{"compound": "monoclinic ZrO2", "space_group": "P21/c", "system": "Al on Zr's site next to N on O's site, charge +3, spin 1/2, on the O site with 3 Zr at a mean 2.09 Å, about C1 symmetry, nucleus: Zr with 6 O at 2.01 to 2.28 Å and 1 N at 2.86 Å, 2.86 Å from the atom with the most spin", "method": "DD-PBE0 on HSE06 geometries", "remark": "the isotropic part is numerically unsure by about 3 MHz; the isotropic part lacks core polarization", "⁹¹Zr Fermi contact term A_iso [MHz]": 4.27}